At the PBEsol level, HfMoCr4 (space group F-43m) shows a N(E) within ~0.4 eV of E<sub>F</sub> of 1.092 states/eV per atom.
At the PBEsol level, Sn substituting for Ti in Ti4O5 (space group I4/m) (1 in 16) shows a N(E) within ~0.4 eV of E<sub>F</sub> of 0.455 states/eV per atom.
According to PBEsol, hexagonal Al<sub>2</sub>CaCu<sub>4</sub>Hf (space group #187) has a N(E) within ~0.4 eV of E<sub>F</sub> of 0.445 states/eV per atom.
At the PBEsol level, a neutral molybdenum-site vacancy (V<sub>Mo</sub>) in trigonal AsHfMo (space group #157) (27-atom cell) shows a N(E) within ~0.4 eV of E<sub>F</sub> of 0.498 states/eV per atom.
At the mBEEF level, substitutional gallium on the indium site (Ga<sub>In</sub>) in tetragonal InNbTa (space group #107) (1 in 9) shows a N(E) within ~0.4 eV of E<sub>F</sub> of 0.791 states/eV per atom.
According to HSEsol, tetragonal rutile O<sub>2</sub>V has a N(E) within ~0.4 eV of E<sub>F</sub> of 0.042 states/eV per atom, a spin polarization near the Fermi level of 99.76 % and a largest on-site spin moment of 0.884 μ_B.
According to optB88-vdW, orthorhombic AlO<sub>4</sub>W (space group #65) has a N(E) within ~0.4 eV of E<sub>F</sub> of 0.210 states/eV per atom.
At the PBEsol level, tetragonal AuBa<sub>2</sub>Ge<sub>3</sub>In<sub>4</sub> (space group #115) (remark: doubtful: it relaxed to a cell whose proportions differ from the given one's by over 8%) shows a N(E) within ~0.4 eV of E<sub>F</sub> of 0.392 states/eV per atom.